Calculated properties

## Ta3NbN4 in C2
BLYP results
remark: doubtful: it includes the strain energy of another functional's geometry
excess enthalpy over a mechanical mixture of I41md NbN and I41md TaN: -3.047 meV per atom